Simulation summary

orthorhombic cesium lead bromide; HSE06; computed energy band gap: 3.72 eV
(11-20)-oriented Al2CTe surface (#160), thickness t = 3.6 Å; HSE06; computed energy band gap: 2.25 eV
NaSbO2 (C2/c), (001) surface, 10.9 Å film; HSE06@PBE; computed energy band gap: 2.65 eV
palladium (Pd) (#225), (001) facet, thickness t = 17.4 Å; PW91; computed energy band gap: 0.00 eV; vs observed: bulk Pd (Fm-3m): band gap 0 eV (a metal, no gap)
chromium oxybromide (CrOBr), sheet; rev-vdW-DF2; computed energy band gap: 0.51 eV
Si3Ge2Sn (Imm2); HSE06; computed energy band gap: 0.84 eV
yttrium tantalate (YTaO4) (#119), (100) facet, thickness t = 6.0 Å; HSE06; computed energy band gap: 3.05 eV; vs observed: bulk YTaO4 (phase not stated): optical gap 5.2 eV (luminescence excitation spectrum)
Au5Ba (#191); r2SCAN+D3(BJ); computed energy band gap: 0.00 eV; vs observed: band gap 0 eV (a metal, no gap)
AlIn2As3 (#8); B3LYP; computed energy band gap: 1.52 eV
(11-20)-oriented NiFeAs4 surface (#166), thickness t = 8.2 Å; PBEsol (remark: doubtful); computed energy band gap: 0.00 eV
BaI2 (Pnma); HSE06@PBE; computed energy band gap: 3.94 eV
Au3K3Sb2 (#166); PBEsol; computed energy band gap: 1.06 eV
scandium tantalate (ScTaO4) (#15); PBE; computed energy band gap: 3.78 eV
(11-20)-oriented Mg3HgS3Se surface (#156), thickness t = 10.3 Å; HSE03; computed energy band gap: 2.55 eV
(111)-oriented vacancy-ordered double perovskite rubidium hexabromostannate surface (#225), thickness t = 19.1 Å; LDA; computed energy band gap: 0.74 eV
BiAgPCl (#160); HSE06@PBE; computed energy band gap: 1.05 eV
(101)-oriented SnSi2 surface (#141), H-terminated 8.0 Å slab; PBE0; computed energy band gap: 2.10 eV
(010)-oriented InSc4N5 surface (#71), thickness t = 4.5 Å; HSE06; computed energy band gap: 2.17 eV
yttrium diboride (YB2), (11-20) film, thickness: approx. 10 Å; LDA; computed energy band gap: 0.00 eV
In3Se2S (Cm), sheet, 2 layers; HSE06@PBE; computed energy band gap: 1.82 eV
chromium(III) oxychloride (CrOCl) (#59), sheet, 1-layer-thick film; HSE06; computed energy band gap: 3.38 eV; vs observed: bulk CrOCl (Pmmn): band gap 3.2 eV
Bi2Ba2O2Se3 (#12); PBE; computed energy band gap: 1.41 eV
titanium dioxide (TiO2) (#152), (10-11) facet, thickness t = 3.9 Å; r²SCAN (remark: doubtful); computed energy band gap: 3.10 eV; vs observed: bulk TiO2 (phase not stated): band gap 3.0 eV (298 K)
(11-20)-oriented AlTlPAs surface (#156), thickness t = 8.2 Å; HSE06+D3(BJ); computed energy band gap: 1.55 eV